Simulation summary

1. tetragonal K2CdGeO4 in I-4, No. 82: vdW-DF-C09 CBM effective mass 0.39 m₀